Formula; System; Method; Remark; Result
dissociation of adsorbed N(CH₃)₃ into adsorbed CH₃N(CH₂)CH₃ and H on Ir(111); -; RPBE//rev-vdW-DF2; not checked against measurements; reaction energy (each species adsorbed separately) -0.16 eV
the reaction CH3C* → CH3* + C* on Al/Ir-terminated IrAl(110); -; harmonic transition-state theory on optB88-vdW//rev-vdW-DF2; the same calculation in rev-vdW-DF2 missed its lab check on barriers; "log10 of the forward rate constant in s⁻¹ (200 °C) -7.6; log10 of the forward rate constant in s⁻¹ (300 °C) -4.0; log10 of the forward rate constant in s⁻¹ (400 °C) -1.5; log10 of the backward rate constant in s⁻¹ (300 °C, per site at unit coverages) 5.3"
otherwise H-covered 4H-SiC(000-1); reaction SiH2(g) + CH3* → CH2(SiH3)* (insertion in a surface bond) at a surface C atom, a neighbouring C bears H, 0.98 nm² cell; r²SCAN+rVV10; -; "Bader charge of the reacting C atom at the transition state -0.17 e; Bader charge of the reacting H atom at the transition state -0.49 e; Bader charge of the reacting Si atom at the transition state 1.87 e"
gas-phase reaction AlMe2(OiPr) + NH3 → AlMe2(NH2) + iPrOH; -; r²SCAN-D4//PBE0-D3(BJ); "not checked against measurements; the saddle lies below the separated products; the reactants first form a complex; the barrier from the reactants' complex may be much higher"; activation enthalpy at 298 K (one step, from separated reactants) -37.1 kJ/mol
OH-terminated amorphous SiO₂ (4.1 OH nm⁻²); "O atom (in a molecule with no bond to the surface; bonded to H and S; donating an H bond to O) of intact adsorbed MeSO3H, coverage 0.69 × 10¹⁴ cm⁻²"; r²SCAN ΔSCF on r²SCAN+rVV10 geometries; "not checked against measurements; one small patch, and a learned potential made the glass; the surface is metastable, as it has a lower form"; "core-level O 1s binding-energy shift (relative to O bonded to H and S in gaseous MeSO3H) -1.16 eV; initial-state part of the O 1s shift (relative to O bonded to H and S in gaseous MeSO3H) -0.17 eV; final-state (screening) part of the O 1s shift (relative to O bonded to H and S in gaseous MeSO3H) -0.99 eV"
amorphous MoO₃ surface (4.1 OH nm⁻²) representing the native oxide on Mo relative to the amorphous SiO₂ surface (4.1 OH nm⁻²); "initial uptake of MoCl5 after the inhibitor 3-hexyne (100 Pa; a layer with a one-molecule gap in each cell wherever it stays), precursor supplied at 10 Pa"; transition-state theory on r²SCAN+rVV10 (no better than guessing on published processes); "this method missed its lab check on sticking probabilities; first steps on ideal surfaces, not a film's selectivity; one patch of a glass that a learned potential made; the limits are for a further step that takes 1 s or no time; the slab has a lower form; this approach missed its lab check on selectivity; uptake on SiO2 may be too low; uptake on oxidised Mo is rough"; "lower limit of log10 of the uptake rate on oxidised Mo over that on SiO2 (550 °C) -1.0; upper limit of log10 of the uptake rate on oxidised Mo over that on SiO2 (550 °C) 1.5"
2×1-reconstructed Si₀.₅Ge₀.₅(100) surface, one H per dimer atom; etch step (*Si)2(*SiH)GeF + HF(g) + H2O(g) → (*Si)(*SiH)GeF2 + *SiH + H2O(g) (HF breaking the Ge-Si back bond, with H2O as the proton's relay), reactant-state bonds at one Ge centre: r(Ge–F) = 1.76 Å, r(Ge–Si) = 2.40/2.41/2.45 Å, cell area = 1.22 nm²; rev-vdW-DF2//r²SCAN+rVV10; "r2SCAN+rVV10 missed its lab check on barriers; one random arrangement of the alloy; other bonds change too"; "activation barrier (from the adsorbed state) 1.63 eV; transition-state energy (relative to the separated reactants) 0.67 eV; reverse barrier (from the adsorbed products) 1.05 eV"
isolated neutral Kr–Tl diatomic system; lowest state found, E(AB) − E(A) − E(B); scalar-relativistic ωB97M-V; "not checked against measurements; lacks spin-orbit coupling, which matters here"; "interaction energy (1.1 Å apart) 169.9 eV; interaction energy (1.2 Å apart) 113.0 eV; interaction energy (1.3 Å apart) 76.68 eV; interaction energy (1.4 Å apart) 52.79 eV; interaction energy (1.5 Å apart) 36.73 eV; interaction energy (1.6 Å apart) 25.77 eV"
amorphous InGaZnO₄ cooled from the melt at 270 K/ps; "O atom (bonded to 2 In, 1 Ga and 1 Zn; 3.88 Å from the defect) at an O vacancy (charge 0; the missing O was bonded to 1 In, 1 Ga and 2 Zn; nearest metals Zn at 1.8 Å, Ga at 1.9 Å, In at 2.0 Å, Zn at 2.5 Å and Zn at 3.7 Å)"; HSE06 on r²SCAN geometries; "such values missed their lab check; a learned potential made the glass"; quadrupole coupling C_Q of ¹⁷O 2.59 MHz
gas-phase reaction AsH2(tBu) → AsH3 + Me2C=CH2; -; r²SCAN-D4//PBE0-D3(BJ); not checked against measurements; reaction enthalpy at 298 K 80.1 kJ/mol
amorphous HfO₂ surface with an OH density of 6.7 nm⁻²; "reaction O-H* + Hf(NEtMe)4 → O-Hf(NEtMe)3* + HNEtMe (Hf(NEtMe)4 = tetrakis(ethylmethylamido)hafnium) at a full inhibitor layer of acetylacetone (enol) (bound by Hacac + OH* → C5H7O2* + H2O; 3.3 per nm²), surface cell area 1.19 nm²"; optB88-vdW//r²SCAN+rVV10; "not checked against measurements; a surface atom is drawn up, over an unknown barrier; an unconfirmed saddle; one patch of a glass that a learned potential made"; "transition-state energy (relative to the separated reactants) 0.90 eV; shift of the transition-state energy by the inhibitor (inhibited less uninhibited surface, each at its best site) 3.08 eV"
w-Al₀.₇₅Sc₀.₂₅N:Y with Y at 8.33% of cation sites; (0001) film, equibiaxial strain +3%, one SQS realization (Al₃₂Sc₁₂Y₄N₄₈), lowest unconstrained path found for polarization switching in 48 f.u.; DFT-r2SCAN; not checked against measurements; switching barrier 45.2 meV per formula unit